{"compound": "Ba17Cr12RhS36", "space_group": "P1", "system": "(011) surface", "method": "r2SCAN", "remark": "may be polar", "surface energy [J/m^2]": 0.64}
{"compound": "KAg2In3", "space_group": "P6/mmm", "system": "(10-10) surface", "method": "r2SCAN", "remark": "perhaps lowered by a distortion", "surface energy [J/m^2]": 0.47}
{"compound": "monoclinic Al₂GeSi₃W₃", "space_group": "#5", "system": "(110)-oriented surface", "method": "r2SCAN", "surface energy [J/m^2]": 2.32}
{"compound": "hexagonal BaCu₂Pd₃", "space_group": "#191", "system": "(30-31)-oriented surface", "method": "PBEsol", "surface energy [J/m^2]": 1.35}
{"compound": "Ni7PdSi8", "space_group": "P-1", "system": "(-111) surface, no spin", "method": "r2SCAN", "surface energy [J/m^2]": 1.65}
{"compound": "hexagonal C₆N₆O₃", "space_group": "#176", "system": "(11-20)-oriented surface", "method": "r²SCAN+rVV10", "surface energy [J/m^2]": 0.13}
{"compound": "triclinic Ga₈Mg₁₅N₃₂P₈Zn", "space_group": "#1", "system": "(01-1)-oriented surface", "method": "r2SCAN", "surface energy [J/m^2]": 1.48}
{"compound": "orthorhombic BaCuLaS₃", "space_group": "#62", "system": "(100)-oriented surface", "method": "r2SCAN", "surface energy [J/m^2]": 0.57}